trigonal SrSbAsO6 in P312 by r2SCAN -> energy of formation -1.99 eV per atom